First-principles data

| crystal | symmetry | method | remark | energy of mixing from Al2PBi and Ga2PBi in the I-42d structure [meV/atom] |
|---|---|---|---|---|
| AlGaPBi | Cc | mBEEF | doubtful: it includes the strain energy of another functional's geometry | 4.268 |